Simulation summary

We ran HSE06 hybrid DFT on Cr on Hf's site in monoclinic HfO2 (space group P21/c) (charge -1, spin 3/2, about C1 symmetry, nucleus: O with 1 Cr at 2.09 Å and 3 Hf at 2.13 to 2.24 Å, 2.09 Å from the atom with the most spin) and found that its net p spin on the atom (in its PAW sphere) is -0.007 electrons.